Calculated properties

Crystal	Symmetry	System	Functional	Remark	Magnetic moment per atom [μB per atom]	experimental value
Cr2O3	Immm	spins up-up-down	DFT-LDA	-	0.40	-
cobalt(II) niobate	C2/m	-	PBE0	-	0.33	-
ScMnAsO	P4/nmm	spins up-down-up-down	DFT-LDA	-	0.00	-
manganous oxide	Cm	at 8 GPa	SCAN	-	0.00	-
AsBa4NiO8	Cmmm	on the lattice of Ba4NiSbO8	r2SCAN meta-GGA	-	0.07	-
AgFe2Ni4Pt	P4/mmm	-	r2SCAN meta-GGA	-	1.23	-
NpPd2Si2	I4/mmm	+3.6% biaxial strain in the (110) plane	r2SCAN-L	not the ground state	0.77	-
Sm4SbSe3	I4/mmm	-3% biaxial strain in the (001) plane, other dimensions held	HISS	doubtful: the cells may be in different spin or electronic states, so their differences needn't come from the stated change	2.85	-
Co2MnPt9	P4/mmm	-	TM	-	0.82	-
CoFe3	R-3m	-	DFT (PBEsol)	-	2.25	CoFe3 (phase not stated): saturation moment per atom 2.5 μB (approximate peak value of Fe-Co alloys near this composition)
Co2NpSi2	I4/mmm	-	DFT (PBEsol)	not the ground state	0.75	-
Cl4MnSr	P2/m	spins parallel	WC	-	0.83	-
distrontium iridium tetroxide	P4/mmm	-3% biaxial strain in the (100) plane, other dimensions held	HSE06 hybrid DFT	-	0.00	unstrained Sr2IrO4 (I41/acd): saturation moment per atom 0.0071 μB (polycrystal, 5 K, weak ferromagnet, moment at 70 kOe, vibrating sample magnetometer)
CMn3P	Cmcm	-	DFT (PBEsol)	-	1.10	-
alpha-oxygen (O)	-	started as C2/m	optB86b-vdW	-	1.00	-
Co6GeZn	P4/mmm	spins ferromagnetic	rev-vdW-DF2	-	0.98	-
MnPtTe	R3m	-0.5% uniaxial strain along [1-100]	DFT (PBEsol)	-	0.00	-
CoFe8	I4/mmm	-	DFT (PBEsol)	-	2.23	-
CrHf2Ni	P4/mmm	on the lattice of Hf2CrPt	OFR2	doubtful	0.21	-
Pt10CoNi	P2/m	-	HSE06 hybrid DFT	not the ground state	0.52	-
Eu3Mg4Y	P4/mmm	-	DFT (PBEsol)	-	2.69	-
Fe4MnPd4Pt3	Pmmm	-	r2SCAN meta-GGA	not the ground state	1.65	-
Fe2Mn2Pd3	Imm2	+6.75% shear strain between [100] and [010]	DFT (PBEsol)	doubtful	0.14	-
Al3CrNi2	P4/mmm	+2% biaxial strain in the (001) plane	DFT (PBEsol)	not the ground state	0.00	-
L12 uranium trialuminide	-	-	DFT-LDA	-	0.00	-
UCo5Si3	P4/mmm	-	PBEsol+SOC	-	0.17	-
AgEuGa3	I4mm	-	SCAN+rVV10	not the ground state	1.39	-
URuGa5	P4/mmm	+2.4% uniaxial strain along [001]	DFT (PBEsol)	-	0.00	-
CoV	Pm-3m	-	DFT-LDA	-	0.84	-
GeNi7	P-6m2	-	HSE06 hybrid DFT	-	0.65	-
STeV	P2/m	-	r2SCAN+rVV10	-	0.34	-
Al3CoHf2	P63/mmc	-	HSE06 hybrid DFT	-	0.38	-